Computed values

coherent epitaxial Nb film on Pd(110), 3 atomic layers / r2SCAN+rVV10 (remark: the slab's magnetism may be an artefact) / electronic work function (EWF) 3.81 eV / closest film–substrate contact to Pd, first film layer 2.71 Å / net Bader charge per atom of the first layer 0.77 e / magnitude of the Hirshfeld spin moment per top-layer atom 0.42 μ_B / d-band centre of the outermost atomic layer, referenced to the Fermi energy 0.76 eV
CoO(acac) on Co(0001), acac: acetylacetonate / r2SCAN+rVV10//rev-vdW-DF2 (remark: the same calculation in rev-vdW-DF2 missed its lab check) / formation energy relative to Co(s), CH4(g), H2O(g) and H2(g) 4.76 eV
α-quartz SiO2 (space group P3221), N on O's site next to P on Si's site, charge +1, spin 1/2, about C1 symmetry, nucleus: O with 1 P at 1.53 Å and 1 Si at 1.68 Å, 2.53 Å from the atom with the most spin / DD-PBE0 on HSE06 geometries / isotropic part of the ¹⁷O hyperfine tensor -4.77 MHz / oxygen-17 anisotropic hyperfine constant b, defined by A∥ = a + 2b -6.12 MHz / eQV_zz/h at the ¹⁷O nucleus -7.41 MHz / local spin population from Voronoi analysis 0.029 electrons
one Pb atom on unsupported monolayer h-BN with one missing N atom, deposited from above, final relaxed position / r2SCAN+rVV10 / QB(Pb) 0.14 e / atomic moment of lead by Hirshfeld analysis 0.47 μ_B / total magnetisation 1 μ_B / closest Pb–B distance 2.35 Å
H2O2 on beta-Si3N4 (0001) having 6.0 NH2/nm² plus 6.0 NH/nm², undissociated, 0.67 molecules/nm² / ωB97M-V//r2SCAN+rVV10 (remark: not checked against measurements) / adsorption energy (negative if bound) -0.61 eV
bare AlN(10-10) surface, surface Al atom (bonded to 3 N, and to O of the adsorbate; 0.1 Å below the adsorbate-free surface's top heavy atom) beside intact adsorbed EtOH, θ = 1.08 nm⁻² / PBEsol ΔSCF on r2SCAN+rVV10 geometries (remark: its lab check passed, but had no case like this; its calibration, in a metal, may not carry over; at best metastable, as a reacted form is lower) / Al 2p3/2 XPS binding energy referred to the vacuum level of the surface before adsorption and calibrated to a single measured peak 78.08 eV
surface reaction Mo(cyclo[CCHCHCHCH])_ads → Mo_ads + cyclo[CCHCHCHCH]_ads on Mo(321) / r2SCAN+rVV10//rev-vdW-DF2 (remark: this method puts whole depositions too far uphill) / reaction energy for separately adsorbed reactants and products 0.08 eV
amorphous InGaZnO4, In atom (with a share of the trapped electrons; neighbours O at 2.11, 2.11, 2.13 and 2.28 Å; nearest metal In at 3.11 Å; 2.1 Å from the defect) at an O vacancy (charge 0; the missing O was bonded to 2 In, 1 Ga and 1 Zn; nearest metals In at 1.9 Å, Zn at 2.0 Å, Ga at 2.0 Å, In at 2.1 Å and Zn at 3.3 Å) / LAK ΔSCF on r2SCAN geometries (remark: not checked against measurements; a learned potential made the glass) / XPS chemical shift ΔEb of the In 3d level relative to its mean in the defect-free film -0.23 eV
O adatom on N/Ti-terminated TiN(100) / rev-vdW-DF2 (remark: this method missed its lab check) / reaction energy of formation from gaseous H2O and gaseous H2 -0.61 eV
Si on Ti's site in a stack of monoclinic HfO2(001) between Ti3AlC(001) electrodes, in the electrode's outer plane at interface 1, at a site bonded to 4 Al + 1 C + 1 O, 7.5×10¹³ per cm² / DFT-HSE06 (remark: one site in one model; includes another atom's leaving its site; run without spin; only its sign was checked against measurements) / change in electron barrier height, ΔΦB,n (positive = higher EWF) 0.08 eV
the gas-phase protolysis HfI4 + N2H4 → Hf(NH2NH)I3 + HI / ωB97M-V//ωB97X-D3(BJ) / Eckart tunneling correction factor for the highest transition state at 100 °C 1 / Eckart tunneling correction factor for the highest transition state at 200 °C 1 / Eckart tunneling correction factor for the highest transition state at 300 °C 1 / Eckart tunneling correction factor for the highest transition state at 400 °C 1
HexSH adsorbed on bare Ru(0001), coverage 0.99 per nm², reacted: split into C6H13S (on Ru) and H (on Ru), 1 S-H bond opened / vdW-DF2 (remark: the same calculation in r2SCAN+rVV10 missed its lab check; other products may be lower) / reactive adsorption energy E_ads vs. gas-phase adsorbate (more negative = stronger binding) -2.30 eV
single Y atom on free-standing graphene with a six-atom vacancy (one ring removed) whose 6 edge atoms are each terminated by one H / HSE06+rVV10 on r2SCAN+rVV10 geometries (remark: the same calculation in r2SCAN+rVV10 missed its lab check) / binding energy at the most stable site, relative to the free atom (positive = bound) 2.16 eV / energy at the top of the pass-through barrier, relative to the atom far from the sheet -0.78 eV / energy at the most stable site relative to an adatom on the pristine sheet -0.46 eV / transition-state energy of through-layer migration, adatom on the pristine layer as reference 0.92 eV
solution-phase equilibrium [Mn(OH)2(H2O)4]⁺ ⇄ [Mn(OH)3(H2O)3] + H⁺ (solvent: water) / ωB97M-V/C-PCM//B3LYP-D4 with no outer waters and a literature proton hydration energy (remark: the same calculation in ωB97M-V/SMD missed its lab check) / −log₁₀ Ka (T = 25 °C) 2.5
amorphous GaZnO_x (Ga/Zn = 5/1), interstitial H (charge 0; as H on metal; nearest metals Zn at 1.8 Å, Zn at 2.3 Å, Ga at 2.5 Å, Ga at 2.9 Å and Ga at 3.1 Å) / DFT-r2SCAN (remark: not checked against measurements; a learned potential made the glass; this form is never the stable one in HSE06) / standard deviation of the complete electron paramagnetic resonance line shape from hyperfine coupling to indium, gallium and hydrogen nuclei 21.0 mT / root-mean-square width of the entire electron spin resonance spectrum arising from indium, gallium and hydrogen hyperfine interactions (neglecting the nucleus that broadens it most) 2.2 mT / participation ratio P of the spin distribution (~170-atom cell, whole cell = 1) 0.024
interstitial Ru impurity in carbon-doped silicon oxide (SiCOH) with 2 CH3 per 3 Si, in charge state +2, EF = (E_VBM + E_CBM)/2, averaged over the most favourable site per cell / PBEsol on r2SCAN geometries (remark: not checked against measurements; the glass is a bond-switching model) / E_sol (ref. bulk Ru) 8.01 eV / solution energy relative to a free ruthenium atom 0.25 eV
Cu2O(100) with 5.6 bridging OH per nm² (a model of copper's native oxide), reaction EtOH → OEt* + H* (by O-H scission; EtOH = ethanol), 1.43 nm² cell / optB88-vdW//r2SCAN+rVV10 (remark: not checked against measurements) / reaction energy before product desorption, relative to the separated reactants, with the surface annealed -0.79 eV
perovskite modification of CaTiO3, (111) film at 0% biaxial strain, space group Pnma, pseudocubic axes a ≤ b ≤ c, single domain at 0 K and fixed strain / DFT (LDA) (remark: the same calculation in r2SCAN+rVV10 missed its lab check; functionals disagree over twofold along one direction; functionals disagree on whether it's polar; r2SCAN+rVV10 overestimates undoped CaTiO3's permittivity) / average total (electronic + ionic) dielectric constant 243 / out-of-plane static dielectric constant 201 / static κ along the a axis 145 / static κ along the b axis 293 / static permittivity parallel to the c axis 293
chromium on the boron site in freestanding monolayer h-BN / r2SCAN+rVV10 (remark: such values missed their lab check) / (0/+) thermodynamic transition level above the valence band edge -0.27 eV / charge-state transition energy E(+1/0) on the absolute vacuum scale -6.32 eV / (-/0) thermodynamic transition level above the valence band edge 4.54 eV / charge-state transition energy E(0/-1) on the absolute vacuum scale -1.50 eV
beta-Ga2O3 (space group C2/m), W on Ga's site, octahedral Ga site, charge +3, no free-carrier scattering, 1e20 defects/cm³, averaged over directions / r2SCAN + T-matrix and Boltzmann transport (remark: this method missed its lab check on dopants that give free carriers; the defect's scattering is probably a little low; the change in the bonds probably reaches beyond the atoms calculated; probably a little high, from the phonon mesh) / reduction in lattice thermal conductivity at 300 K 42 % / increase in inverse thermal conductivity at 300 K 39 m K/kW
monoclinic HfO2(-111) hydroxylated to 2.3 bridged and 2.3 terminal OH groups/nm², surface O atom (bonded to 3 Hf, and to Hf of the adsorbate; 1.1 Å below the adsorbate-free surface's top heavy atom) beside intact adsorbed Hf(NEtMe)4, θ = 0.76 nm⁻² / r2SCAN on r2SCAN+rVV10 geometries / O Bader charge (ground state) -1.36 e / final-state Bader charge of O, including the core-hole charge -0.83 e
perovskite SrSnO3, (001) film at +2% biaxial strain, space group Pnma, pseudocubic axes a ≤ b, single domain at 0 K and fixed strain / DFT-PBEsol (remark: not checked against measurements) / min. principal dielectric constant (static) 17.2 / intermediate principal value of the static permittivity tensor 17.5 / static dielectric constant εs (largest principal component) 20.8
*CH3OH → *CH3 + *OH on the Si-terminated (111) facet of C54-TiSi2 / optB88-vdW//rev-vdW-DF2 (remark: the same calculation in rev-vdW-DF2 missed its lab check; a structure isn't fully relaxed) / barrier height from the adsorbed reactant to the transition state 0.96 eV / transition-state energy referenced to the vapor-phase reactant 0.45 eV
gas-phase silyl group transfer between TiBr4 and Si2Cl6 producing Ti(SiCl3)Br3 and SiBrCl3 / ωB97M-V//ωB97X-D3(BJ) (remark: not checked against measurements) / enthalpy barrier at 298 K with respect to the free reactants on the singlet potential energy surface 220.9 kJ/mol
gas-phase dissociative ionization e⁻ + SnMe3Ph → SnMe2Ph + CH3⁺ + 2 e⁻ / r2SCAN-D4//ωB97X-D3(BJ) (remark: not checked against measurements) / Eth (thermochemical, 0 K) 12.80 eV
MoNBr* dissociation to MoN* and Br* on the Mo/N termination of β-Mo2N(001) / r2SCAN+rVV10//rev-vdW-DF2 (remark: this method puts whole depositions too far uphill) / reaction energy for separately adsorbed reactants and products 0.52 eV
gas-phase formation of Mo(C2H5)F5 and Zn(C2H5)F from MoF6 and Zn(C2H5)2 via ligand exchange / ωB97X-D3(BJ) / ΔS of reaction at 1 bar and 298 K 12.5 J/(mol K) / vibrational zero-point term in ΔrH 4.2 kJ/mol
gas-phase dissociative ionization e⁻ + Se(SiMe3)F → Se(SiMe3)⁺ + F + 2 e⁻ / PBE0-D3(BJ)//ωB97X-D3(BJ) (remark: not checked against measurements) / Eth (thermochemical, 0 K) 11.61 eV
bare W(110) surface, reaction Mo(NtBu)2(NMe2)2 → Mo(NtBu)2(NMe2)* + NMe2* (Mo(NtBu)2(NMe2)2 = bis(tert-butylimido)bis(dimethylamido)molybdenum) at a full inhibitor layer of acetylacetone (enol) (bound by Hacac → C5H7O2* + ½ H2; 2.7 per nm²), less one molecule per cell,, 1.48 nm² periodic slab, gas held at 10 Pa / transition-state theory on optB88-vdW//r2SCAN+rVV10 (remark: not checked against measurements; its electronic state is in doubt; with estimated vibrations) / Arrhenius activation energy referenced to the adsorbed state at 250 °C 0.62 eV / log10 of the forward rate constant from the adsorbed state (s⁻¹) at 250 °C 7.1 / lg(rf / s⁻¹) per site, reverse reaction excluded, T = 250 °C -8.3
regular Hf-O bond near the interface of monoclinic HfO2(001) on amorphous SiO2, 0.3 Å into the monoclinic HfO2 from interface 1, total charge 0, reaction: Hf-O + HF → Hf-F + H-O / HSE06 + transition-state theory with a kT/h prefactor (remark: one path at one site in one model; the bonds that change differ from those named; not checked against measurements) / decadic logarithm of the forward rate constant in 1/s, corrected for zero-point energy, at 125 °C 10.3 / decadic logarithm of the forward rate constant in 1/s, corrected for zero-point energy, at 400 °C 11.6 / common logarithm of the zero-point-corrected back-reaction rate in s⁻¹ at 125 °C 9.6 / common logarithm of the zero-point-corrected back-reaction rate in s⁻¹ at 400 °C 11.2
OC(O)C(O)O* dissociation to 2 CO2* on Cu(111) / harmonic transition-state theory on optB88-vdW//rev-vdW-DF2 (remark: the same calculation in rev-vdW-DF2 missed its lab check on barriers) / 200 °C forward rate constant, log10(k/s⁻¹) 7.2 / 300 °C forward rate constant, log10(k/s⁻¹) 8.5 / 400 °C forward rate constant, log10(k/s⁻¹) 9.5 / log10 of the backward rate constant in site⁻¹ s⁻¹ at 300 °C and unit coverages -3.9
Co2(CO)8 adsorbed on the hydroxylated α-Al2O3 (0001) surface (15.3 bridging OH nm⁻²), undissociated, 0.73 molecules/nm² / r2SCAN+rVV10 (remark: not checked against measurements) / adsorption energy (negative if bound) -0.59 eV